Computed values

At the rev-vdW-DF2 level, the reaction Mo((CH3)3CN)2Cl2* + SiH3* → Mo((CH3)3CN)2Cl* + SiH3Cl* on Mo(110) (remark: this method puts whole depositions too far uphill) shows a reaction energy for separately adsorbed reactants and products of 0.83 eV. According to optB88-vdW//rev-vdW-DF2, the elementary step N2H4* + O* → NH2NH* + OH* on Ru(10-11) (remark: not checked against measurements) has a reaction energy for separately adsorbed reactants and products of -0.26 eV. According to r²SCAN+rVV10, the reaction [C4H9O3P]H* + MoCl5 → [C4H9O3P]MoCl4* + HCl at a full inhibitor layer of butylphosphonic acid (bound by BuPO3H2 + OH* → PC4H10O3* + H2O; 0.7 per nm²) on methylated amorphous SiO2 with 2.8 Si-CH3/nm² and 1.4 OH/nm² (model of SiOCH) (simulation cell cross-section 1.45 nm²) (remark: not checked against measurements; a chelated product may be lower; one patch of a glass that a learned potential made; the slab may have a lower form) has a final-state energy with products adsorbed, relative to reactants at infinite separation of -0.53 eV and a ΔE_r for non-interacting reactants going to non-interacting products of 0.02 eV. At the PBE0-D3(BJ) on r²SCAN+rVV10 geometries level, the reaction Si-H + H2 → Si-H + H2 of one molecule with one Si-H bond in a-Si:H with 10 at.% H (H12Si108 model) (at one representative 1.5 Å bond, attacked Si with bond lengths Si–H 1.50 Å and Si–Si 2.38, 2.39 and 2.41 Å, leaving H bonded to 1 Si) (remark: the same calculation in r2SCAN+rVV10 missed its lab check on reaction energies; a learned potential made the glass; some cells of the glass have a lower form; an exchange, so it measures only a rearrangement of the glass) shows a ΔE_r (free gas + empty glass → reacted glass + free gaseous byproduct, < 0 if favorable) of 0.00 eV. According to r²SCAN+rVV10, the reaction O-H* + O-MoO2Cl* → (O)2MoO2* + HCl (later ligand exchange; following O-H* + MoO2Cl2 → O-MoO2Cl* + HCl; the grafted Mo is bonded to two O and one OH of the surface) on hydroxylated monoclinic HfO2(001), with 7.6 bridging OH per nm² (1.06 nm² cell) (remark: not checked against measurements) has a reaction energy including product desorption of 1.75 eV and a reaction energy to separated products at the most favourable site found of 1.33 eV. According to ωB97M-V//r²SCAN+rVV10, the reaction N-H* + Mo(MeCp)(CO)2(NO) → N-Mo(CO)2(NO)* + MeCpH (Mo(MeCp)(CO)2(NO) = dicarbonyl(methylcyclopentadienyl)(nitrosyl)molybdenum) at a full inhibitor layer of acetylacetone (enol) (bound by Hacac + NH2* → C5H7O2* + NH3; 3.4 per nm²), less one molecule per cell, on amorphous Si3N4 with surface densities of 4.3 NH2 and 4.3 NH per nm² (simulation cell cross-section 1.16 nm²) (remark: not checked against measurements; its edge-sharing tetrahedra may be unusually reactive; one patch of a glass that a learned potential made; the separated products may be too high; the slab has a lower form) has a ΔE_r for non-interacting reactants going to non-interacting products of 1.96 eV. According to optB88-vdW//rev-vdW-DF2, the reaction Al(C2H5)* → Al* + C2H5* on Al-terminated γ-TiAl(110) (remark: this method puts whole depositions too far uphill) has a reaction energy for separately adsorbed reactants and products of 1.02 eV. At the ωB97M-V//r²SCAN+rVV10 level, the reaction Si-H* + HfCp(NMe2)3 → Si-NMe2* + HfH(C5H5)(NMe2)2 (HfCp(NMe2)3 = (cyclopentadienyl)tris(dimethylamido)hafnium) on Si(100)-(2×1), with one H on each dimer atom (1.18 nm² cell) (remark: not checked against measurements) shows a final-state energy with products adsorbed, relative to reactants at infinite separation of -0.51 eV, a ΔE_r for non-interacting reactants going to non-interacting products of 0.24 eV and a reaction energy for desorption of the gaseous product of 0.75 eV.